Crystal & System & Functional & Remark & Surface-normal component of the infrared intensity per cell [km/mol] \\
\hline
(101)-oriented alpha-cristobalite SiO2 with 4.9 Q3 Si-OH surface sites per nm² & band of the umbrella of CH3 bonded to Ga (2 modes per cell) at the reacting site after the step O-SiMe3* + GaMe3 → O-GaMe2* + SiMe4 (earlier: SiMe3(NMe2) binds at O-H and loses NMe2 as HNMe2), 1.6 nm² cell & r²SCAN+rVV10 & not checked against measurements; the product may have lower forms & 5.0 \\